{"compound": "K3BrCl2F6", "space_group": "C2/m", "method": "r²SCAN", "ΔHf [eV atom⁻¹]": -1.85}
{"compound": "ScAgPb", "space_group": "F-43m", "method": "RPA@r²SCAN", "ΔHf [eV atom⁻¹]": -0.27}
{"compound": "tetragonal In-Ni compound In5Ni", "space_group": "P4/mmm, no. 123", "method": "DFT-LDA", "remark": "doubtful: it includes the strain energy of another functional's geometry", "ΔHf [eV atom⁻¹]": 0.01}
{"compound": "tetragonal thallium lanthanum fluoride TlLaF4", "space_group": "P4/mmm, no. 123", "method": "GGA-PBEsol", "ΔHf [eV atom⁻¹]": -3.29}
{"compound": "Co3NCl2I", "space_group": "Pm", "method": "HSE", "remark": "doubtful: it includes the strain energy of another functional's geometry", "ΔHf [eV atom⁻¹]": -0.33}
{"compound": "monoclinic manganese cobalt nickel telluride MnCoNi2Te8", "space_group": "C2/m, no. 12", "method": "rVV10", "remark": "not the ground state", "ΔHf [eV atom⁻¹]": -0.16}
{"compound": "monoclinic platinum gallium sulfide PtGa2S4", "space_group": "C2/m, no. 12", "method": "r²SCAN+rVV10", "remark": "doubtful: a missing or small moment may come from starting with too little spin, or none", "ΔHf [eV atom⁻¹]": -0.58}
{"compound": "orthorhombic sodium palladium sulfide Na2PdS2", "space_group": "Immm, no. 71", "method": "PET-OMat-S+D3(BJ) (machine-learned potential)", "ΔHf [eV atom⁻¹]": -0.94}
{"compound": "monoclinic HfTe2Se", "space_group": "P21/m, no. 11", "method": "BEEF-vdW", "ΔHf [eV atom⁻¹]": -0.71}
{"compound": "orthorhombic cesium vanadium telluride CsVTe3", "space_group": "C2221, no. 20", "method": "MACE-MPA-0 (machine-learned potential)", "remark": "doubtful: it relaxed to a cell whose proportions differ from the given one's by over 8%", "ΔHf [eV atom⁻¹]": -0.61}
{"compound": "monoclinic Ga4SeS3", "space_group": "Cm, no. 8", "method": "r²SCAN+D3(BJ)", "ΔHf [eV atom⁻¹]": -0.79}
{"compound": "cubic molybdenum phosphide MoP", "space_group": "Fm-3m, no. 225", "method": "HSE", "remark": "doubtful: it includes the strain energy of another functional's geometry", "ΔHf [eV atom⁻¹]": 0.08}
{"compound": "orthorhombic yttrium lutetium aluminum oxide Y3Lu3Al2O2", "space_group": "Fmmm, no. 69", "method": "r²SCAN", "ΔHf [eV atom⁻¹]": -1.46}
{"compound": "hexagonal Sc-Pd-Zn compound Sc3Pd2Zn3", "space_group": "P-62m, no. 189", "method": "rev-vdW-DF2", "remark": "doubtful: it includes the strain energy of another functional's geometry", "ΔHf [eV atom⁻¹]": -0.61}
{"compound": "tetragonal In-Ni-Cu-Sn compound InNiCu2Sn8", "space_group": "I4/mmm, no. 139", "method": "MACE-MPA-0 (machine-learned potential)", "ΔHf [eV atom⁻¹]": 0.03}
{"compound": "RuW2C2N", "space_group": "Amm2", "method": "vdW-DF-cx", "remark": "doubtful: it includes the strain energy of another functional's geometry", "ΔHf [eV atom⁻¹]": -0.09}